crystal & symmetry & system & method & result \\
\hline
Mo3Ir2NiSi3 & P3m1 & - & LDA & density of states within about 0.2 eV of the Fermi level 0.575 states/eV per atom \\
CsReCl6 & R-3m & at 2 GPa & TASK & calculated band gap 0.00 eV \\